First-principles data

Formula, Functional, Remark, Result
SnSe2 (2L), r2SCAN+rVV10, -, normal stiffness per unit area 42.5 GPa/nm; in-plane interlayer spring constant per unit area (k_∥) 15.9 GPa/nm; van der Waals gap (nucleus to nucleus) 3.087 Å
I4/mmm WSi2(110) on Pnma BaCu2S2(001), r2SCAN+rVV10, this method failed a lab check: work of separation, ideal work of separation 2.15 J m⁻²
HfNi2Ga on Si(110), r2SCAN with HSE06 band edges, this method failed its lab check, n-SBH 0.43 eV; p-SBH 0.69 eV
Im-3m W(110) on top of F-43m CdTe(110), r2SCAN+rVV10, -, smallest cross-interface atomic separation 2.78 Å; interface dipole 0.93 eV
Fddd Ag2SO4(011) on top of Pnma SrHfO3(001), r2SCAN+rVV10, -, ideal work of separation 1.39 J m⁻²; smallest cross-interface atomic separation 2.27 Å; interface dipole -0.33 eV
β-AlIn0.5Ga0.5O3/β-Ga2O3 on β-Ga2O3(010), a dielectric-dependent hybrid + SOC, this method failed a lab check: barrier for holes, valence band offset ΔE_v (positive if lower in β-Ga2O3) -0.036 eV
SnS/GeS vdW heterojunction, HSE06 with r2SCAN's spin-orbit shift, -, computed E_g(GeS) 2.380 eV; computed E_g(SnS) 2.126 eV
"InP/CdSSe (Se fraction 0.1875), pseudomorphic on InP(110)", HSE06 + SOC, -, valence band offset ΔE_v (positive if lower in CdS0.8125Se0.1875) 0.737 eV; computed E_g(InP) 1.384 eV; computed E_g(CdS0.8125Se0.1875) 1.914 eV
F-43m ZnSe(110) on F-43m AlAs(110), r2SCAN+rVV10, this method missed its lab check, conduction band offset ΔE_c (positive if lower in AlAs) -0.36 eV
ZrVSi–ZnO(10-10) interface, r2SCAN with HSE06 band edges, this method failed its lab check, n-SBH 0.03 eV; p-SBH 2.47 eV
GaN channel with a Nb0.6Hf0.4O2.3 dielectric, r2SCAN with hybrid band edges, a learned potential made the glass, valence band offset ΔE_v (positive if lower in Nb0.6Hf0.4O2.3) 1.176 eV
F-43m InP(100) on top of R-3m LiRhO2(10-14), r2SCAN+rVV10, -, ideal work of separation 1.56 J m⁻²; smallest cross-interface atomic separation 2.25 Å; interface dipole 0.25 eV